Computed values

Compound, Symmetry, Functional, Largest spin moment on one atom [μB]
BaFe4O7Y, "P1, no. 1", DFT (r2SCAN), 3.880